{"formula": "Mg3Zn2Se5", "sg": "I-4m2", "xc": "r²SCAN", "V/N [Å³/atom]": 24.8}
{"formula": "S2 Se4 Sn2 Zr1", "sg": "C2/m", "xc": "HSE06+D3(BJ)", "V/N [Å³/atom]": 23.6}
{"formula": "V4AuAlC2", "sg": "P-6m2", "xc": "r²SCAN", "V/N [Å³/atom]": 12.1}
{"formula": "Al4TeSe2S", "sg": "Pm", "xc": "PET-MAD-S 1.6+D3(BJ) (machine-learned potential)", "V/N [Å³/atom]": 25.9}